compound  system  functional  remark  result
the aqueous cleavage of the Zn-S bond of Zn(OH)(H2O)2-SH (a cluster model of ZnS) by H3PO4  3 further explicit waters, etchant at 1 mol/L, a path on which the metal first binds the new group  ωB97M-V/SMD//B3LYP-D4  this method missed its lab check; includes the metal's uptake of water; the metal may hold too few waters  Gibbs energy of the reactant complex relative to the separated reactants (25 °C) -36.5 kJ/mol; Gibbs energy of the first transition state relative to the separated reactants (Zn-O forms, 25 °C) -24.4 kJ/mol; Gibbs energy of the intermediate relative to the separated reactants (with the bond whole and a new group other than water on the metal, 25 °C) -55.7 kJ/mol; Gibbs energy of the second transition state relative to the separated reactants (Zn-S breaks, 25 °C) -0.2 kJ/mol; Gibbs energy of the product complex relative to the separated reactants (25 °C) -14.8 kJ/mol
reaction of the F⁻ anion with GaF2(H2O)–OGa(OH)2(H2O) (model compound for Ga2O3) that cleaves the Ga–O linkage in water  1 M etchant, 3 more waters treated explicitly, bond from the metal to the incoming group forms first  r2SCAN-D4/SMD//B3LYP-D4  this method missed its lab check; includes the metal's uptake of water; the metal may hold too few waters; forms with a further bridge, which can be much lower, were left out  Gibbs energy of the reactant complex relative to the separated reactants (25 °C) -40.1 kJ/mol; Gibbs energy of the intermediate relative to the separated reactants (with the bond whole and a new group other than water on the metal, 25 °C) -50.2 kJ/mol; Gibbs energy of the product complex relative to the separated reactants (25 °C) -42.6 kJ/mol
the aqueous cleavage of the Si-H bond of SiH(OH)2-H by OH⁻  3 further explicit waters, etchant at 1 mol/L, associative path  PBE0-D3(BJ)/SMD//B3LYP-D4  this method missed its lab check  Gibbs energy of the reactant complex relative to the separated reactants (25 °C) -9.3 kJ/mol; Gibbs energy of the first transition state relative to the separated reactants (Si-O forms, 25 °C) 41.4 kJ/mol; Gibbs energy of the first intermediate relative to the separated reactants (adduct, 25 °C) 6.0 kJ/mol; Gibbs energy of the second transition state relative to the separated reactants (Si-H breaks, 25 °C) 28.2 kJ/mol; Gibbs energy of the second intermediate relative to the separated reactants (with the bond broken and a new group on the center, 25 °C) -7.1 kJ/mol; Gibbs energy of the third transition state relative to the separated reactants (H transfer, 25 °C) -1.0 kJ/mol
H3O⁺-mediated Ta–O bond hydrolysis in TaO(OH)2–OTaO(OH)2 (Ta2O5 cluster model) in aqueous solution  2 extra explicit H2O, [etchant] = 1 M, hydrolysis pathway  r2SCAN-D4/SMD//B3LYP-D4  this method missed its lab check; includes the metal's uptake of water; the metal may hold too few waters; forms with a further bridge, which can be much lower, were left out  Gibbs energy of the reactant complex relative to the separated reactants (25 °C) -79.9 kJ/mol
wet-etch step in which aqueous F⁻ together with NH4⁺ breaks the Ge-Si bond of Ge(OH)3-SiH3 (cluster model for SiGe)  reactants plus 3 explicit H2O, preformed etchant complex conc. 1 M, associative mechanism  ωB97M-V/SMD//B3LYP-D4  this method missed its lab check  Gibbs energy of the reactant complex relative to the separated reactants (25 °C) 15.9 kJ/mol; Gibbs energy of the first transition state relative to the separated reactants (Ge-F forms, 25 °C) 25.0 kJ/mol; Gibbs energy of the intermediate relative to the separated reactants (adduct, 25 °C) 21.4 kJ/mol; Gibbs energy of the second transition state relative to the separated reactants (Ge-Si breaks and H transfer, 25 °C) 149.0 kJ/mol; Gibbs energy of the product complex relative to the separated reactants (25 °C) -7.5 kJ/mol
the aqueous cleavage of the Ge-O bond of Ge(OH)3-OH by HF  3 further explicit waters, etchant at 1 mol/L, associative path  LC-ωPBE-D3(BJ)/SMD//B3LYP-D4  this method missed its lab check  Gibbs energy of the reactant complex relative to the separated reactants (25 °C) 16.8 kJ/mol; Gibbs energy of the second intermediate relative to the separated reactants (adduct, 25 °C) 6.2 kJ/mol; Gibbs energy of the product complex relative to the separated reactants (25 °C) 12.2 kJ/mol
the aqueous cleavage of the Ti-O bond of Ti(OH)3-OSi(OH)3 (a cluster model of a silicate of Ti) by acid hydrolysis with H3O⁺  3 further explicit waters, etchant at 1 mol/L, hydrolysis  LC-ωPBE-D3(BJ)/SMD//B3LYP-D4  this method missed its lab check; includes the metal's uptake of water; the metal may hold too few waters; forms with a further bridge, which can be much lower, were left out  Gibbs energy of the reactant complex relative to the separated reactants (25 °C) -2.7 kJ/mol; Gibbs energy of the transition state relative to the separated reactants (Ti-O breaks, 25 °C) 26.3 kJ/mol; Gibbs energy of the product complex relative to the separated reactants (25 °C) 18.9 kJ/mol
H3O⁺-mediated Hf–O bond hydrolysis in Hf(OH)3–OHf(OH)3 (HfO2 cluster model) in aqueous solution  6 extra explicit H2O, [etchant] = 1 M, hydrolysis pathway  PBE0-D3(BJ)/SMD//B3LYP-D4  this method missed its lab check; includes the metal's uptake of water; the metal may hold too few waters; forms with a further bridge, which can be much lower, were left out  Gibbs energy of the reactant complex relative to the separated reactants (25 °C) -126.5 kJ/mol; Gibbs energy of the transition state relative to the separated reactants (Hf-O breaks, 25 °C) -62.8 kJ/mol; Gibbs energy of the product complex relative to the separated reactants (25 °C) -94.9 kJ/mol
aqueous etching of the Si-P bond in a SiH2(OH)-PH2 cluster modelling P-doped silicon by anionic NH2O⁻  with 3 extra explicit water molecules and 1 M etchant, via an associative route  ωB97M-V/C-PCM//B3LYP-D4  this method missed its lab check  Gibbs energy of the reactant complex relative to the separated reactants (25 °C) -28.9 kJ/mol; Gibbs energy of the first transition state relative to the separated reactants (Si-O forms, 25 °C) 9.1 kJ/mol; Gibbs energy of the first intermediate relative to the separated reactants (adduct, 25 °C) -13.5 kJ/mol; Gibbs energy of the second transition state relative to the separated reactants (Si-P breaks, 25 °C) -15.7 kJ/mol; Gibbs energy of the second intermediate relative to the separated reactants (with the bond broken and a new group on the center, 25 °C) -34.2 kJ/mol; Gibbs energy of the third transition state relative to the separated reactants (H transfer, 25 °C) -29.4 kJ/mol
aqueous cleavage of the Si-P bond of Si(OH)3-PH2 (a cluster model of phosphorus-doped silicon) by F⁻  with 3 extra explicit water molecules and 1 M etchant, via an associative route  DLPNO-CCSD(T)/CBS//B3LYP-D4 plus ωB97M-V/SMD solvation  this method missed its lab check  Gibbs energy of the reactant complex relative to the separated reactants (25 °C) 14.5 kJ/mol; Gibbs energy of the first transition state relative to the separated reactants (Si-F forms, 25 °C) 38.5 kJ/mol; Gibbs energy of the first intermediate relative to the separated reactants (adduct, 25 °C) 25.7 kJ/mol; Gibbs energy of the second transition state relative to the separated reactants (Si-P breaks, 25 °C) 32.4 kJ/mol; Gibbs energy of the second intermediate relative to the separated reactants (with the bond broken and a new group on the center, 25 °C) 5.4 kJ/mol; Gibbs energy of the third transition state relative to the separated reactants (H transfer, 25 °C) 12.1 kJ/mol
the aqueous oxidation of the Si-Si bond of SiH(SiH3)F-SiH3 (a cluster model of silicon) by ClO⁻  3 further explicit waters, etchant at 1 mol/L, multistep oxidation  LC-ωPBE-D3(BJ)/SMD//B3LYP-D4  this method missed its lab check  Gibbs energy of the reactant complex relative to the separated reactants (25 °C) 21.9 kJ/mol; Gibbs energy of the intermediate relative to the separated reactants (adduct, 25 °C) 1.1 kJ/mol; Gibbs energy of the second transition state relative to the separated reactants (Si-O forms, Si-Si breaks and O-Cl breaks, 25 °C) 59.6 kJ/mol; Gibbs energy of the product complex relative to the separated reactants (25 °C) -480.5 kJ/mol
H3O⁺-mediated Cd–Se bond hydrolysis in Cd(OH)(H2O)2–SeH (CdSe cluster model) in aqueous solution  3 extra explicit H2O, [etchant] = 1 M, hydrolysis pathway  PBE0-D3(BJ)/SMD//B3LYP-D4  this method missed its lab check; includes the metal's uptake of water; the metal may hold too few waters  Gibbs energy of the reactant complex relative to the separated reactants (25 °C) -44.8 kJ/mol; Gibbs energy of the product complex relative to the separated reactants (25 °C) -2.8 kJ/mol
neutral aqueous hydrolysis of Ti(OH)2F–OTi(OH)3 (a cluster mimicking TiO2) at the Ti–O bond  hydrolysis in pure H₂O, 3 explicit waters in addition to the reactants  LC-ωPBE-D3(BJ)/SMD//B3LYP-D4  this method missed its lab check; includes the metal's uptake of water; the metal may hold too few waters; forms with a further bridge, which can be much lower, were left out  Gibbs energy of the reactant complex relative to the separated reactants (25 °C) -8.3 kJ/mol; Gibbs energy of the transition state relative to the separated reactants (Ti-O breaks, 25 °C) 26.1 kJ/mol; Gibbs energy of the product complex relative to the separated reactants (25 °C) 22.1 kJ/mol
Ge–O bond cleavage in Ge(OH)3-OGe(OH)3 (a cluster model of GeO2) by OH⁻ in aqueous solution  without additional explicit water molecules, etchant 1 mol L⁻¹, associative route  PBE0-D3(BJ)/SMD//B3LYP-D4  this method missed its lab check; with so few waters the separated reactants lie too high, so the etchant seems too reactive  Gibbs energy of the reactant complex relative to the separated reactants (25 °C) -68.0 kJ/mol; Gibbs energy of the first transition state relative to the separated reactants (Ge-O forms and H transfer, 25 °C) -48.2 kJ/mol; Gibbs energy of the intermediate relative to the separated reactants (adduct, 25 °C) -79.8 kJ/mol; Gibbs energy of the second transition state relative to the separated reactants (Ge-O breaks, 25 °C) -50.1 kJ/mol; Gibbs energy of the product complex relative to the separated reactants (25 °C) -62.7 kJ/mol
wet-etch step in which aqueous F⁻ together with NH4⁺ breaks the Si-Ge bond of SiH(GeH3)2-GeH3 (cluster model for SiGe)  reactants plus 3 explicit H2O, preformed etchant complex conc. 1 M, associative mechanism  ωB97M-V/C-PCM//B3LYP-D4  this method missed its lab check  Gibbs energy of the reactant complex relative to the separated reactants (25 °C) 44.9 kJ/mol; Gibbs energy of the first intermediate relative to the separated reactants (adduct, 25 °C) 54.1 kJ/mol; Gibbs energy of the second intermediate relative to the separated reactants (with the bond broken and a new group on the center, 25 °C) 80.4 kJ/mol; Gibbs energy of the third transition state relative to the separated reactants (Si-O forms and H transfer, 25 °C) 87.6 kJ/mol; Gibbs energy of the product complex relative to the separated reactants (25 °C) -4.0 kJ/mol
breaking of the Hf-O bond by HCl(aq) in hafnium silicate modeled as the cluster HfF3-OSi(OH)3  explicit solvation by 3 extra waters, 1 molar etchant in preassociated form, bond from metal to entering group formed first  ωB97M-V/SMD//B3LYP-D4  this method missed its lab check; includes the metal's uptake of water; the metal may hold too few waters; forms with a further bridge, which can be much lower, were left out  Gibbs energy of the reactant complex relative to the separated reactants (25 °C) -82.2 kJ/mol; Gibbs energy of the first transition state relative to the separated reactants (Hf-Cl forms, 25 °C) -43.1 kJ/mol; Gibbs energy of the first intermediate relative to the separated reactants (with the bond whole and a new group other than water on the metal, 25 °C) -70.2 kJ/mol; Gibbs energy of the second intermediate relative to the separated reactants (with the bond whole and a new group other than water on the metal, 25 °C) -75.1 kJ/mol; Gibbs energy of the third transition state relative to the separated reactants (Hf-O breaks, 25 °C) -57.6 kJ/mol